the gas-phase reaction Sc(NMe2)3 + NH3 → Sc(NH2)(NMe2)2 + HNMe2 by transition-state theory on ωB97M(2)//PBE0-D3(BJ) (remark: not checked against measurements; the saddle lies below the separated products; the reactants first form a complex; the barrier from the reactants' complex may be much higher) → log10 of the rate per molecule in s⁻¹ under 100 Pa of the co-reactant (400 °C) 6.9
SiF3 adsorbed on Rh(111) by r2SCAN+rVV10//rev-vdW-DF2 (remark: the same calculation in rev-vdW-DF2 missed its lab check; the slab's lower magnetic state isn't used) → formation energy (against HF(g), SiH4(g) and H2(g)) -5.43 eV
an N vacancy near the interface of pseudomorphic Al0.25Ga0.75N on GaN(0001), 3.5 Å into the Al0.25Ga0.75N from interface 1, the Ga face, (0001), of GaN against Al0.25Ga0.75N, at a site bonded to 1 Al + 3 Ga, Fermi level at the VBM of GaN, against N2 molecules by HISS (remark: one site in one model; not checked against measurements) → formation energy (charge +3) -0.73 eV, formation energy (charge +2) 0.42 eV, formation energy (charge +1) 1.37 eV, formation energy (charge 0) 5.13 eV, formation energy (charge -1) 9.04 eV
clean 2×1-reconstructed Si(001) surface, band of the Si-Si stretch of SiH2 bonded to two Si (mixed with the motion of the slab's own bonds; the lower in wavenumber of 2 such; one mode per cell) at the reacting site after the step SiH2(g) → SiH2* (at the two atoms of one dimer (bare Si and bare Si)), 2.4 nm² cell by GGA-PBEsol (remark: not checked against measurements; the product may have lower forms; less sure, as it couples to atoms that were held) → infrared intensity (per cell, field normal to the surface) 0.0 km/mol
isolated slab with 6 metal-atom layers built from bulk ferroelectric Pca21 ZrO2 in the (001) orientation, polar axis c, bare, faces named by its polarization as cut by r2SCAN+rVV10 (remark: this method missed its lab check; the film left that phase as it relaxed, and what it became depends on the search) → change from the bulk in the spacing between cation layers 1 and 2 (counted from the polarization's positive face) 7.7 %, change from the bulk in the spacing between cation layers 2 and 3 (counted from the polarization's positive face) 3.0 %, change from the bulk in the spacing between cation layers 3 and 4 (counted from the polarization's positive face) 4.1 %, change from the bulk in the spacing between cation layers 4 and 5 (counted from the polarization's positive face) 2.1 %, change from the bulk in the spacing between cation layers 5 and 6 (counted from the polarization's positive face) 7.8 %
diamond (carbon), Mg_{C} center, charge -1, spin 1/2, about C3v symmetry, nucleus: C with 3 C at 1.48 to 1.49 Å and 1 Mg at 1.88 Å, with the most spin by r2SCAN on HSE06 geometries → net spin on the atom (in its Voronoi cell) 0.488 electrons
4H-silicon carbide, (Ge_{Si}–H_{i}) defect complex, 4H polytype, charge 0, spin 1/2, on the quasi-cubic site of Si, about Cs symmetry by HSE06 hybrid DFT (remark: this charge is never the stable one) → net spin on all the C atoms 0.35 electrons, net spin on all the Ge atoms 0.00 electrons, net spin on all the H atoms 0.49 electrons, net spin on all the Si atoms 0.16 electrons
TiI3 surface species on C54-TiSi2(131) with Si and Ti in the outermost layer (axis lengths a < b < c) by detailed balance with unit sticking on optB88-vdW//rev-vdW-DF2 (remark: the same calculation in rev-vdW-DF2 missed its lab check on binding energies) → log10 of the desorption rate constant in s⁻¹ (200 °C) -29.2, log10 of the desorption rate constant in s⁻¹ (300 °C) -21.0, log10 of the desorption rate constant in s⁻¹ (400 °C) -15.2
bulk tetragonal (P42/nmc) HfO2, clamped to the polar phase's lattice in its (100) plane, pseudocubic indices, fourfold axis in the plane along the polar phase's long axis by r2SCAN+rVV10 (remark: not checked against measurements) → energy relative to the polar phase at that lattice 90 meV per formula unit
clean Pt(111) surface, reaction Mo(MeCp)(CO)2(NO) → Mo(MeCp)(CO)2* + NO* (Mo(MeCp)(CO)2(NO) = dicarbonyl(methylcyclopentadienyl)(nitrosyl)molybdenum), 1.07 nm² cell by r2SCAN+rVV10 (remark: not checked against measurements; its electronic state is in doubt) → reaction energy (from the separated reactants to the adsorbed products) -3.81 eV
gaseous SnMe3I⁺, doublet, cation of: iodotrimethyltin by ωB97X-D3(BJ) → Sn-C distance (center to ligand) 2.113 Å, Sn-I distance 2.886 Å, smallest C-Sn-C angle 118 degrees, largest C-Sn-C angle 119 degrees, smallest C-Sn-I angle 94 degrees, largest C-Sn-I angle 100 degrees
pristine RuAl (110) facet, surface Ru atom (bonded to 6 Al and 4 Ru, and to Cl and Al of the adsorbate; 0.1 Å above the adsorbate-free surface's top heavy atom) beside reacted AlCl3 (split into AlCl2 (on Ru) and Cl (on Al and Ru)), coverage 1.00 per nm² by r2SCAN on r2SCAN+rVV10 geometries (remark: other products may be lower) → Bader charge of Ru (ground state) -1.68 e, Bader charge of Ru (with the core hole, counting its charge) -1.49 e
F⁻ coordination to aqueous [YF(H2O)7]²⁺ forming [YF2(H2O)6]⁺ and releasing H2O by r2SCAN-D4/SMD//B3LYP-D4 with 12 explicit outer waters (remark: the same calculation in ωB97M-V/SMD missed its lab check; the method's mean absolute error on like measurements is 1.9 log units) → log10 of the binding constant at 25 °C 2.7
beryllium- and tin-codoped wurtzite AlN, with 16.7% and 16.7% of cation sites occupied, respectively, stress-free, one quasi-random Al32Be8Sn8N48 cell by r2SCAN+rVV10 → density 4.158 g/cm³, effective polar phonon frequency (perpendicular to c) 592 cm-1, effective polar phonon frequency (along c) 551 cm-1
vapor-phase ligand metathesis of SiBr4 with SiH2Cl2 giving SiBr3Cl and SiH2BrCl by PBE0-D3(BJ)//ωB97X-D3(BJ) (remark: not checked against measurements) → reaction enthalpy at 298 K -0.4 kJ/mol
amorphous Ga2O3, Ga atom (bonded to 4 O at 1.83 to 1.87 Å), defect-free, quenched sample 3 by r2SCAN meta-GGA (remark: such values missed their lab check; a learned potential made the glass; the sign means little, as η is near 1) → quadrupole coupling C_Q of ⁷¹Ga -12.3 MHz, field-gradient asymmetry η 0.91